The (110) surface of AlN (F-43m) (10.8 Å film) was studied in MS2, where its IP equals 5.61 eV. In the lab, AlN (P63mc) shows an ionisation energy of 9.5 eV (air-exposed epitaxial film, unchanged after sputter and anneal, synchrotron ARUPS).
Within PBE+D3(BJ), the (100) AlInO<sub>3</sub> surface (C2/m, no. 12) (t<sub>film</sub> = 12.6 Å) is found to have an IP of 6.71 eV.
Within GGA-PBEsol, the (001) rock salt AgCl surface (t<sub>film</sub> = 14.0 Å) is found to have an IP of 5.56 eV. In the lab, AgCl (Fm-3m) shows an ionisation energy of 7.55 eV (UPS).
Within HSE, a two-dimensional crystal of BAs (P6<sub>3</sub>/mmc, no. 194) (2 ML) is found to have an IP of 5.24 eV.
The (11-20) surface of YNaOS (P3m1) (4.2 Å film) was studied in DFT-LDA, where its IP equals 5.13 eV.
The (10-10) surface of wurtzite ZnSe (P63mc) (6.9 Å film) was studied in HSEsol, where its IP equals 6.33 eV. In the lab, ZnSe (phase not stated) shows an ionisation energy of 6.82 eV (photothreshold).
the (010) SiGe surface (Imm2, no. 44) (hydrogen-terminated film, 5.9 Å thick) was studied in GGA-PBE, where its IP equals 4.73 eV.
A two-dimensional crystal of As<sub>4</sub>Se<sub>3</sub>S<sub>3</sub> was studied in GGA-PBE (remark: doubtful), where its IP equals 5.79 eV.
Within rSCAN, the (10-10) hexagonal GaP surface (t<sub>film</sub> = 10.0 Å) is found to have an IP of 5.57 eV. In the lab, GaP (F-43m) shows an ionisation energy of 6.05 eV.
Within HSE, the (001) rutile-type MgH<sub>2</sub> surface (t<sub>film</sub> = 4.5 Å) is found to have an IP of 5.71 eV.
Within RPBE, the (11-20) hexagonal-diamond Ge surface (hydrogen-terminated film, 12.2 Å thick) is found to have an IP of 4.23 eV.
The (001) surface of β-TaNO (P21/c) (5.1 Å film) was studied in GGA-PBE, where its IP equals 6.41 eV.
The (110) surface of Al2PAs (Pmn21) (6.8 Å film) was studied in GGA-PBEsol, where its IP equals 5.58 eV.
Within r2SCAN+D4, the (110) surface of CdO (F-43m) (14.6 Å film) is found to have an IP of 5.87 eV.
A two-dimensional crystal of ZrNCl (R-3m, no. 166) (2 ML) was studied in HSE, where its IP equals 7.29 eV.
Within GGA-PBE, the (100) Ga<sub>2</sub>AlP<sub>3</sub> surface (Cmc2<sub>1</sub>, no. 36) (t<sub>film</sub> = 11.6 Å) is found to have an IP of 5.54 eV.
A two-dimensional crystal of Zn<sub>2</sub>PBr (R3m, no. 160) (2 ML) was studied in r²SCAN, where its IP equals 4.21 eV.
Within GGA-PBE, the (11-20) surface of VSiC2 (P3m1) (7.8 Å film) is found to have an IP of 4.17 eV.
Within MS2, a sheet of Ga8TeSe3S4 (remark: doubtful) is found to have an IP of 6.04 eV.
Within DFT-LDA, the (11-20) facet of Pb3SSeTe (P3m1) (8.6 Å thick layer) is found to have an IP of 4.89 eV.
The (110) surface of BeZnO2 (I-42d) (6.0 Å film) was studied in GGA-PBEsol, where its IP equals 6.32 eV.
Within HSE06@PBE, the (001) rutile SnO<sub>2</sub> surface (P4<sub>2</sub>/mnm, no. 136) (t<sub>film</sub> = 4.8 Å) is found to have an IP of 7.62 eV. Experimentally, SnO2 (P42/mnm) has an ionisation energy of 8.6 eV.
Within PW91, a two-dimensional crystal of In<sub>12</sub>TeSe<sub>10</sub>S is found to have an IP of 5.97 eV.
A two-dimensional crystal of SnGeTe<sub>2</sub> was studied in GGA-PBEsol (remark: doubtful), where its IP equals 3.97 eV.